{"formula": "dissociation of adsorbed Ti(CH3)Cl3 into adsorbed Ti(CH2)Cl3 and H on the Si/Ti-terminated Ti5Si3(0001) surface", "xc": "RPBE//rev-vdW-DF2", "remark": "the program warned about an electronic state; it probably has a faster way to split", "reaction barrier measured from the adsorbed reactant [eV]": 0.86, "E_TS relative to the gas-phase reactant [eV]": -0.52}
{"formula": "substitutional Zr atom in the top layer of Pd(100)", "xc": "RPBE on rescaled rev-vdW-DF2 geometries", "remark": "the same calculation in rev-vdW-DF2 missed its lab check on pure metals", "Zr_Pd defect formation energy with chemical potentials from solid Zr and solid Pd [eV]": -3.05, "E_seg (vs. equivalent site 3.9 Å deep, negative when this site is preferred) [eV]": 0.79}
{"formula": "H interstitial in low-density amorphous InGaZnO4 (5.24 g/cm³)", "case": "mean over samples, E_F = E_CBM, vs. ½H2", "xc": "HSE06", "remark": "a learned potential made the glass; the activation energy is too high, to judge by measurements", "ΔE_f(min) + ΔE_m(long-range) for charge state +1 [eV]": 0.34}
{"formula": "a-InGaZnO (In:Ga:Zn = 1:3:2)", "case": "O atom (bonded to 1 In, 1 Ga and 2 Zn; 2.90 Å from the defect) at an O vacancy (charge +2; the missing O was bonded to 1 In, 2 Ga and 1 Zn; nearest metals In at 2.1 Å, Zn at 2.3 Å, Ga at 2.4 Å, Ga at 2.4 Å and In at 2.8 Å)", "xc": "HSE06 on r2SCAN geometries", "remark": "such values missed their lab check; a learned potential made the glass", "C_Q(¹⁷O) [MHz]": -2.19}
{"formula": "BaF2(111)", "case": "reaction Ba* + 2 F* + CH3OH(g) → Ba vacancy + BaF(OCH3)(g) + HF(g) at a top Ba atom (originally bonded to 7 F), 1.48 nm^2 surface supercell", "xc": "r2SCAN+rVV10", "remark": "this method missed its lab check on which materials etch", "overall energy of reaction per atom etched [eV]": 6.75}
{"formula": "pristine iridium (111) substrate", "case": "O atom (bonded to W, and to Ir of the surface) of intact adsorbed WOCl4, 0.98 nm⁻² coverage", "xc": "RPBE ΔSCF on r2SCAN+rVV10 geometries", "remark": "not checked against measurements; partly dissociated, with a bond stretched by over 18%; at best metastable, as a reacted form is lower", "O 1s binding energy shift relative to O bonded to W in gas-phase WOCl4 (work function of the adsorbate-free surface added) [eV]": -3.02}
{"formula": "Au(111) surface under 3% biaxial tension", "xc": "RPBE", "WF [eV]": 4.85}
{"formula": "pristine Rh(111) slab", "case": "band of the symmetric Rh-Al stretch of Al bonded to two C and three Rh (mixed with the motion of the slab's own bonds; one mode per cell) at the reacting site before the step Cl* + AlMe2* → AlMe2Cl (earlier: AlMe2Cl monomer dissociates at its bond to Cl), supercell cross-section 1.0 nm²", "xc": "rev-vdW-DF2", "mean internuclear distance r of the bonds taking part in the stretch [Å]": 2.467}
{"formula": "a 5-atom Bi cluster on Pt(111)", "case": "unreacted with the surface", "xc": "RPBE", "remark": "the same calculation in r2SCAN+rVV10 missed its lab check; a larger cell may hold a lower, longer shape", "flat-lying to heaped or upright conversion energy [eV]": 1.85}
{"formula": "silicon", "case": "Zn–Cr complex (Zn(Si)–Cr(i)), charge 0, spin 2, about Cs symmetry, nucleus: Zn with 4 Si at 2.28 to 2.53 Å and 1 Cr at 2.45 Å, part of the defect, 2.45 Å from the atom with the most spin", "xc": "DD-PBE0 on HSE06 geometries", "remark": "the isotropic part lacks core polarization", "isotropic part of the zinc-67 hyperfine coupling [MHz]": -0.29, "b(⁶⁷Zn) (hyperfine convention A∥ = a + 2b) [MHz]": -1.32}
{"formula": "V_Ga + 2H complex near the amorphous Al2O3/amorphous InGaZnO4 interface", "case": "at a depth of 2.2 Å in amorphous InGaZnO4 from interface 1", "xc": "HSE06", "remark": "one site in one model; includes a wider rearrangement of the stack; the passivant doesn't stay bonded at the defect; an unsure charge correction; not checked against measurements", "binding energy of 2 H relative to free atoms (positive = bound), with the Fermi level at the valence band maximum of amorphous InGaZnO4 [eV]": 11.18}
{"formula": "bilayer of HfSSe (S-Hf-Se from the bottom) on GaSe sliding from AbbA BcA to AbbA CaB stacking", "case": "stacking listed bottom to top, anions in uppercase, layers strained to a common in-plane lattice constant", "xc": "LDA", "remark": "not checked against measurements; the LDA lacks long-range dispersion", "interlayer binding energy (in AbbA BcA stacking) [meV/Å²]": 10.36}
{"formula": "bare α-Al2O3(1-102)", "case": "ordered monolayer of the amine C4H11N (R-NH2 → RNH2*, R = butyl)", "xc": "r2SCAN+rVV10 on rev-vdW-DF2 geometries", "remark": "not checked against measurements; a small difference, which magnifies errors", "ΔE per added molecule (2.74 → 4.11 molecules/nm², ΔE < 0 favorable) [eV]": -1.9}
{"formula": "reaction Al(dmap)Cl2* → Al(dmap)Cl* + Cl* on Al/Cu-terminated θ-CuAl2(101)", "case": "dmap: 1-dimethylamino-2-propoxide", "xc": "harmonic transition-state theory on RPBE//rev-vdW-DF2", "log10(k_f/s⁻¹) at 200 °C": 9.2, "log10(k_f/s⁻¹) at 300 °C": 9.8, "log10(k_f/s⁻¹) at 400 °C": 10.2, "log10 of the reverse rate constant in s⁻¹ at 300 °C, per site at unit coverages": 8.2, "log10 of the reactive sticking coefficient at 300 °C": -6.2}
{"formula": "(V_O + H) near the interface of GaN(0001) with overlying HfO2", "case": "0.8 Å deep in a-HfO2 on Ga-face GaN (0001), interface 1", "xc": "HSE06", "remark": "one site in one model; includes a wider rearrangement of the stack; not checked against measurements", "H binding energy, E_F at the bottom of the GaN conduction band, reference interstitial H 4.6 Å into amorphous HfO2, positive when bound [eV]": 0.06}
{"formula": "OH-terminated anatase TiO2(001) with 4.7 terminal OH groups per nm²", "case": "reaction O-TiF3* + H2O → O-TiF2(OH)* + HF (co-reactant's ligand exchange; following O-H* + TiF4 → O-TiF3* + HF; the grafted Ti is bonded to one O and one OH of the surface), periodic surface cell, 1.28 nm²", "xc": "RPBE//r2SCAN+rVV10", "remark": "r2SCAN+rVV10 missed its lab check on barriers", "activation energy from the adsorbed state [eV]": 0.75, "ΔE_TS with reactants at infinite separation as reference [eV]": 0.60, "ΔE‡_rev (adsorbed products) [eV]": 0.27, "overall activation energy, largest rise from any state to a later one, with desorption included [eV]": 0.75}
{"formula": "a-In-Ga-Zn-O (In:Ga:Zn = 2:1:2) containing an H_i defect", "xc": "HSE06 + transition-state theory with r2SCAN prefactors", "remark": "a learned potential made the glass; the activation energy is too high, to judge by measurements", "standard deviation across samples of the Arrhenius activation energy of defect diffusion, charge state +1, 100 to 400 °C [eV]": 0.17}
{"formula": "a-InGaZnO (In:Ga:Zn = 1:4:1)", "case": "In atom (bonded to 6 O; 3.82 Å from the defect) at an O vacancy (charge 0; the missing O was bonded to 1 In, 1 Ga and 2 Zn; nearest metals Zn at 1.7 Å, In at 1.7 Å, Zn at 1.8 Å, Ga at 2.4 Å and Ga at 3.6 Å)", "xc": "r2SCAN", "remark": "not checked against measurements; a learned potential made the glass; with the core hole its sign may differ", "In 1s binding energy shift in the initial-state approximation, relative to the In mean in the pristine film [eV]": 0.24, "defect-induced initial-state shift in the In 1s binding energy of the same atom [eV]": -0.06}
{"formula": "4H-silicon carbide", "case": "F–Ti complex (F(C)–Ti(Si)), 4H polytype, charge 0, C1 but nearly Cs symmetry, atom: the defect's F, with 1 Si and 1 Ti as neighbours", "xc": "HSE06 at r2SCAN's lattice", "highest local vibrational mode (LVM) frequency with only this atom allowed to move [cm-1]": 730}
{"formula": "reaction SiH4* → SiH3* + H* on Si-terminated C54-TiSi2(111) precovered with 3.9 (Cp) per nm²", "case": "cell cross-section 1.82 nm^2", "xc": "r2SCAN+rVV10//rev-vdW-DF2", "remark": "the same calculation in rev-vdW-DF2 missed its lab check on clean surfaces' barriers; the layer has a lower arrangement that the search missed; the saddle has no imaginary mode on a rigid slab; the barrier may be too low, as DFT didn't follow the whole path", "reaction barrier measured from the adsorbed reactant [eV]": 0.67, "E_TS relative to the gas-phase reactant [eV]": 0.41}
{"formula": "SiO2(101) (α-cristobalite, 4.9 single silanols/nm²)", "case": "reaction O-SiH2I* + H2O2 → O-SiHI(OH)* + H2O (oxidant's insertion; following O-H* + SiH2I2 → O-SiH2I* + HI; the grafted Si is bonded to one O of the surface), slab area 1.63 nm² per cell", "xc": "r2SCAN+rVV10", "zero-point vibrational energy (ZPVE) correction to the adsorption energy prior to reaction [eV]": 0.07}
{"formula": "H interstitial in an amorphous In-Al mixed oxide (In:Al = 2:1 by moles of metal)", "case": "average over sites", "xc": "DD-PBE0 + transition-state theory with r2SCAN prefactors", "remark": "a learned potential made the glass; not checked against measurements; in r2SCAN it would probably ionise first at some sites", "log10 of the hop rate (s⁻¹) for the lowest-barrier H jump between metal atoms, charge state -1, 100 °C": 1.8, "log10 of the hop rate (s⁻¹) for the lowest-barrier H jump between metal atoms, charge state -1, 250 °C": 5.1, "log10 of the hop rate (s⁻¹) for the lowest-barrier H jump between metal atoms, charge state -1, 400 °C": 6.8}
{"formula": "Au_6 cluster on 1L-MoTe2", "case": "lowest in energy among the heaped or upright isomers", "xc": "r2SCAN+rVV10", "shortest Au-Au internuclear distance in the cluster [Å]": 2.67, "closest contact with a surface Te atom [Å]": 2.67, "Σq_Bader over the cluster atoms [e]": -0.63, "Σm_Hirshfeld over the cluster atoms (spin only) [μB]": 0.0, "binding energy of the cluster to the surface, relative to the free cluster in the same frozen geometry (positive if bound) [eV]": 3.67}
{"formula": "GaN (P63mc) with Hf on 2.78% of the Ga sites (1.2×10²¹ cm⁻³)", "case": "periodic array of neutral dopants, at the undoped r2SCAN lattice, no spin-orbit coupling", "xc": "LAK on r2SCAN geometries", "remark": "not checked against measurements", "E_F relative to the CB edge (undoped host, rigid bands, equal number of added electrons) [eV]": 1.299, "DOS at the Fermi level in the rigid-band approximation (undoped host, same electron density) [per eV per cm³]": 2e+21}
{"formula": "o-Hf0.5Zr0.5O2 (Pca2₁, polar)", "case": "(101)-oriented film at 0% epitaxial strain, biaxial, one Hf16Zr16O64 special quasirandom structure, uniform switching through the Pbcm phase, oxygen ions passing through the cation planes", "xc": "r2SCAN", "remark": "the same calculation in r2SCAN+rVV10 missed its lab check; real films switch at far lower fields", "ideal coercive field from the steepest point of the switching energy profile, forward [MV/cm]": 16.9, "backward-switching intrinsic E_c, from the steepest gradient of the energy–polarization path [MV/cm]": 16.9}
{"formula": "β-Si3N4(10-10) with 4.5 NH2 and 4.5 NH per nm², after replacing 1.5 NH2 per nm² by Cl", "case": "reaction NH2(surface) + HCl(g) → Cl(surface) + NH3(g), 1.32 nm² cell", "xc": "r2SCAN+rVV10", "remark": "not checked against measurements", "average ΔE of reaction over the coverage range from zero to the present coverage [eV]": -0.31, "average reaction energy from 0.8 per nm² to this coverage [eV]": -0.24}
{"formula": "wurtzite ZnO", "sg": "P63mc", "case": "Ag on Zn's site next to a vacancy of Zn, charge +1, spin 1, about C1 symmetry", "xc": "HSE06", "remark": "the ground state is unsure", "integrated spin density summed over all Ag sites [electrons]": 0.01, "integrated spin density summed over all O sites [electrons]": 1.96, "integrated spin density summed over all Zn sites [electrons]": 0.03}
{"formula": "wurtzite GaN", "sg": "P63mc", "case": "Be on Ga's site next to Ca on Ga's site, charge -1, spin 1/2, about C1 symmetry, nucleus: Ga with 4 N at 1.91 to 1.98 Å, 1.98 Å from the atom with the most spin", "xc": "PBEsol on HSE06 geometries", "nuclear quadrupole coupling constant (NQCC) of gallium-69 [MHz]": 11.4, "net spin within the atom's Voronoi cell [electrons]": -0.001}
{"formula": "Sb substituting for one Ru atom at a depth of 2.1 Å in Al/Ru-terminated RuAl(110)", "xc": "rev-vdW-DF2", "remark": "this method missed its lab check on pure metals", "E_form(Sb_Ru) with respect to SbH3(g) − 3/2 H2(g) and solid Ru [eV]": -0.42, "E_seg (vs. equivalent site 4.2 Å deep, negative when this site is preferred) [eV]": -0.70}
{"formula": "polar orthorhombic (Pca21) HfO2 with Lu on 6.25% of the cation sites and compensating vacancies on 1.56% of the O sites", "case": "(001) film at -2% biaxial strain, one quasi-random Hf30Lu2O63 cell, uniform polarization reversal with the polar and spacer layers swapping roles", "xc": "PBEsol", "remark": "the same calculation in r2SCAN+rVV10 missed its lab check; real films switch at far lower fields", "ideal coercive field from the steepest point of the switching energy profile, forward [MV/cm]": 14.2, "backward-switching intrinsic E_c, from the steepest gradient of the energy–polarization path [MV/cm]": 12.4}
{"formula": "amorphous HfO2 with 6.7 F per nm²", "case": "Zr atom (bonded to 4 Cl, and to 2 F of the surface) of intact adsorbed ZrCl4, coverage 0.84 per nm²", "xc": "HSE06 ΔSCF on r2SCAN+rVV10 geometries", "remark": "not checked against measurements; one small patch, and a learned potential made the glass; the surface is metastable, as it has a lower form; a bond of the surface opens; less sure for a transition metal in a compound", "ΔBE(Zr 3d5/2) vs. gas-phase ZrCl4 (reference Zr bonded to 4 Cl) [eV]": -0.36}
{"formula": "pristine Ru(0001) slab", "case": "band of the rock of CH2 bonded to three Ru (mixed with the wag of CH2 bonded to three Ru; one mode per cell) at the reacting site after the step Me* → CH2* + H* (earlier: Me is adsorbed alone), supercell cross-section 1.0 nm²", "xc": "PBEsol", "remark": "such values missed their lab check in r2SCAN+rVV10; the product may have lower forms", "harmonic frequency ω [cm-1]": 677}